Computed values

Formula  Symmetry  Case  Method  Remark  Result
Pnma LaYO3(100) on Fm-3m GeTe(110)  -  -  r²SCAN+rVV10  -  work of separation 1.04 J/m²; shortest distance across 1.92 Å; interface dipole -1.77 eV
fcc Au(100)/β-SiB$_3$(010)  -  -  r²SCAN+rVV10  -  shortest distance across 2.11 Å; interface dipole -0.482 eV
orthorhombic Ta$_3$N$_5$(001) with an orthorhombic SrCO$_3$(001) overlayer  -  -  r²SCAN+rVV10 with HSE06 band edges  -  valence offset (film less substrate) -2.60 eV; conduction offset (film less substrate) 1.56 eV
corundum-structured In$_2$O$_3$(01−12)–In(101) interface  -  -  r²SCAN+rVV10  -  spacing 2.25 Å
tetragonal SnO$_2$(110)/tetragonal Na$_2$HgO$_2$(001), lattice match 2  -  -  r²SCAN+rVV10  -  work of separation 0.678 J/m²; shortest distance across 2.40 Å; interface dipole 2.44 eV
rock-salt TbTe(100)/rhombohedral InGaZnO$_4$(11-20)  -  -  r²SCAN+rVV10 with HSE06 band edges  this method failed a lab check: a barrier's change between two metals on one substrate; 4f levels left out  electron barrier -0.149 eV; hole barrier 3.14 eV
intermetallic ScZr$_2$In  P4/mmm  partner: MgO(001), face: (0 0 1)  a learned potential, on a structure that it relaxed and DFT didn't  -  work of adhesion to MgO(001) by a learned potential, on a structure that it relaxed and DFT didn't 1.95 J/m²
cubic HfN(100)/cubic GaP(110)  -  -  r²SCAN+rVV10 with HSE06 band edges  this method failed a lab check: a barrier's change between two metals on one substrate  electron barrier 1.52 eV; hole barrier 0.694 eV